First-principles data

Calculations on tetragonal Cu2AuAg5 (#139) with MACE-MPA-0 (machine-learned potential) yield a mean atomic volume of 16.6 Å³/atom.